Simulation summary

| crystal | case | functional | remark | result |
|---|---|---|---|---|
| gaseous BBr2I | name: dibromoiodoborane | ωB97M-V//ωB97X-D3(BJ) | - | contribution of boron 2p atomic orbitals to the molecular orbital holding the excess electron in the relaxed anion 39 %; contribution of bromine 4p atomic orbitals to the molecular orbital holding the excess electron in the relaxed anion 20 %; contribution of boron 2s atomic orbitals to the molecular orbital holding the excess electron in the relaxed anion 16 %; contribution of iodine 5p atomic orbitals to the molecular orbital holding the excess electron in the relaxed anion 12 %; proportion of the additional electron's orbital in the relaxed negative ion not described by the free atoms' occupied shells 13 %; rms radius of the anion orbital holding the extra electron after geometry relaxation 2.0 angstrom |
| gaseous BH(OEt) | name: ethoxohydridoboron | ωB97M-V//ωB97X-D3(BJ) | - | contribution of boron 2p atomic orbitals to the molecular orbital holding the excess electron in the relaxed anion 53 %; contribution of boron 2s atomic orbitals to the molecular orbital holding the excess electron in the relaxed anion 26 %; contribution of hydrogen 1s atomic orbitals to the molecular orbital holding the excess electron in the relaxed anion 5 %; contribution of oxygen 2p atomic orbitals to the molecular orbital holding the excess electron in the relaxed anion 4 %; proportion of the additional electron's orbital in the relaxed negative ion not described by the free atoms' occupied shells 10 %; rms radius of the anion orbital holding the extra electron after geometry relaxation 1.9 angstrom |
| gaseous BHMe | name: hydrido(methyl)boron | ωB97M-V//ωB97X-D3(BJ) | - | contribution of boron 2p atomic orbitals to the molecular orbital holding the excess electron in the relaxed anion 59 %; contribution of boron 2s atomic orbitals to the molecular orbital holding the excess electron in the relaxed anion 21 %; contribution of hydrogen 1s atomic orbitals to the molecular orbital holding the excess electron in the relaxed anion 8 %; proportion of the additional electron's orbital in the relaxed negative ion not described by the free atoms' occupied shells 10 %; rms radius of the anion orbital holding the extra electron after geometry relaxation 1.9 angstrom |
| gaseous B(SiH3) | name: (silyl)boron | ωB97M-V//ωB97X-D3(BJ) | - | contribution of boron 2p atomic orbitals to the molecular orbital holding the excess electron in the relaxed anion 82 %; contribution of hydrogen 1s atomic orbitals to the molecular orbital holding the excess electron in the relaxed anion 9 %; proportion of the additional electron's orbital in the relaxed negative ion not described by the free atoms' occupied shells 5 %; rms radius of the anion orbital holding the extra electron after geometry relaxation 1.9 angstrom |
| gaseous BH2(vinyl) | name: vinylborane | ωB97M-V//ωB97X-D3(BJ) | - | contribution of boron 2p atomic orbitals to the molecular orbital holding the excess electron in the relaxed anion 51 %; contribution of carbon 2p atomic orbitals to the molecular orbital holding the excess electron in the relaxed anion 47 %; rms radius of the anion orbital holding the extra electron after geometry relaxation 2.1 angstrom |
| gaseous BCl(OH2) | name: aquachloroboron | ωB97M-V//ωB97X-D3(BJ) | the ion is at best metastable | contribution of boron 2p atomic orbitals to the molecular orbital holding the excess electron in the relaxed anion 82 %; contribution of chlorine 3p atomic orbitals to the molecular orbital holding the excess electron in the relaxed anion 9 %; proportion of the additional electron's orbital in the relaxed negative ion not described by the free atoms' occupied shells 5 %; rms radius of the anion orbital holding the extra electron after geometry relaxation 1.9 angstrom |
| gaseous BCl2Br | name: bromodichloroborane | ωB97M-V//ωB97X-D3(BJ) | - | contribution of boron 2p atomic orbitals to the molecular orbital holding the excess electron in the relaxed anion 38 %; contribution of boron 2s atomic orbitals to the molecular orbital holding the excess electron in the relaxed anion 18 %; contribution of chlorine 3p atomic orbitals to the molecular orbital holding the excess electron in the relaxed anion 18 %; contribution of bromine 4p atomic orbitals to the molecular orbital holding the excess electron in the relaxed anion 10 %; proportion of the additional electron's orbital in the relaxed negative ion not described by the free atoms' occupied shells 15 %; rms radius of the anion orbital holding the extra electron after geometry relaxation 1.9 angstrom |
| gaseous BMe2(SiCl3) | name: dimethyl(trichlorosilyl)borane | ωB97M-V//ωB97X-D3(BJ) | - | contribution of boron 2p atomic orbitals to the molecular orbital holding the excess electron in the relaxed anion 52 %; contribution of silicon 3p atomic orbitals to the molecular orbital holding the excess electron in the relaxed anion 14 %; contribution of hydrogen 1s atomic orbitals to the molecular orbital holding the excess electron in the relaxed anion 11 %; contribution of chlorine 3p atomic orbitals to the molecular orbital holding the excess electron in the relaxed anion 8 %; proportion of the additional electron's orbital in the relaxed negative ion not described by the free atoms' occupied shells 12 %; rms radius of the anion orbital holding the extra electron after geometry relaxation 1.9 angstrom |
| gaseous BFCl2 | name: dichlorofluoroborane | ωB97M-V//ωB97X-D3(BJ) | - | contribution of boron 2p atomic orbitals to the molecular orbital holding the excess electron in the relaxed anion 36 %; contribution of boron 2s atomic orbitals to the molecular orbital holding the excess electron in the relaxed anion 24 %; contribution of chlorine 3p atomic orbitals to the molecular orbital holding the excess electron in the relaxed anion 20 %; contribution of fluorine 2p atomic orbitals to the molecular orbital holding the excess electron in the relaxed anion 6 %; proportion of the additional electron's orbital in the relaxed negative ion not described by the free atoms' occupied shells 15 %; rms radius of the anion orbital holding the extra electron after geometry relaxation 1.9 angstrom |
| gaseous B(NMe2)2 | name: bis(dimethylamido)boron | ωB97M-V//ωB97X-D3(BJ) | the ion is at best metastable | contribution of boron 2p atomic orbitals to the molecular orbital holding the excess electron in the relaxed anion 49 %; contribution of boron 2s atomic orbitals to the molecular orbital holding the excess electron in the relaxed anion 25 %; contribution of carbon 2p atomic orbitals to the molecular orbital holding the excess electron in the relaxed anion 6 %; contribution of nitrogen 2p atomic orbitals to the molecular orbital holding the excess electron in the relaxed anion 5 %; proportion of the additional electron's orbital in the relaxed negative ion not described by the free atoms' occupied shells 8 %; rms radius of the anion orbital holding the extra electron after geometry relaxation 2.0 angstrom |
| gaseous B(CF3)2 | name: bis(trifluoromethyl)boron | ωB97M-V//ωB97X-D3(BJ) | a ground state's spin is unsure | contribution of boron 2p atomic orbitals to the molecular orbital holding the excess electron in the relaxed anion 72 %; contribution of fluorine 2p atomic orbitals to the molecular orbital holding the excess electron in the relaxed anion 10 %; contribution of carbon 2p atomic orbitals to the molecular orbital holding the excess electron in the relaxed anion 8 %; proportion of the additional electron's orbital in the relaxed negative ion not described by the free atoms' occupied shells 9 %; rms radius of the anion orbital holding the extra electron after geometry relaxation 1.6 angstrom |
| gaseous BMeI | name: iodo(methyl)boron | ωB97M-V//ωB97X-D3(BJ) | - | contribution of boron 2p atomic orbitals to the molecular orbital holding the excess electron in the relaxed anion 38 %; contribution of boron 2s atomic orbitals to the molecular orbital holding the excess electron in the relaxed anion 32 %; contribution of iodine 5p atomic orbitals to the molecular orbital holding the excess electron in the relaxed anion 14 %; contribution of hydrogen 1s atomic orbitals to the molecular orbital holding the excess electron in the relaxed anion 4 %; proportion of the additional electron's orbital in the relaxed negative ion not described by the free atoms' occupied shells 7 %; rms radius of the anion orbital holding the extra electron after geometry relaxation 2.0 angstrom |
| gaseous BEtCl | name: chloro(ethyl)boron | ωB97M-V//ωB97X-D3(BJ) | - | contribution of boron 2p atomic orbitals to the molecular orbital holding the excess electron in the relaxed anion 41 %; contribution of boron 2s atomic orbitals to the molecular orbital holding the excess electron in the relaxed anion 30 %; contribution of chlorine 3p atomic orbitals to the molecular orbital holding the excess electron in the relaxed anion 8 %; contribution of hydrogen 1s atomic orbitals to the molecular orbital holding the excess electron in the relaxed anion 5 %; proportion of the additional electron's orbital in the relaxed negative ion not described by the free atoms' occupied shells 11 %; rms radius of the anion orbital holding the extra electron after geometry relaxation 1.9 angstrom |
| gaseous BCl2(StBu) | name: (tert-butanethiolato)dichloroborane | ωB97M-V//ωB97X-D3(BJ) | - | contribution of boron 2p atomic orbitals to the molecular orbital holding the excess electron in the relaxed anion 51 %; contribution of chlorine 3p atomic orbitals to the molecular orbital holding the excess electron in the relaxed anion 17 %; contribution of carbon 2p atomic orbitals to the molecular orbital holding the excess electron in the relaxed anion 7 %; contribution of boron 2s atomic orbitals to the molecular orbital holding the excess electron in the relaxed anion 6 %; proportion of the additional electron's orbital in the relaxed negative ion not described by the free atoms' occupied shells 13 %; rms radius of the anion orbital holding the extra electron after geometry relaxation 2.0 angstrom |
| gaseous BMe2Cl | name: chlorodimethylborane | ωB97M-V//ωB97X-D3(BJ) | the ion is at best metastable | contribution of boron 2p atomic orbitals to the molecular orbital holding the excess electron in the relaxed anion 48 %; contribution of hydrogen 1s atomic orbitals to the molecular orbital holding the excess electron in the relaxed anion 13 %; contribution of boron 2s atomic orbitals to the molecular orbital holding the excess electron in the relaxed anion 8 %; contribution of chlorine 3p atomic orbitals to the molecular orbital holding the excess electron in the relaxed anion 6 %; proportion of the additional electron's orbital in the relaxed negative ion not described by the free atoms' occupied shells 22 %; rms radius of the anion orbital holding the extra electron after geometry relaxation 2.5 angstrom |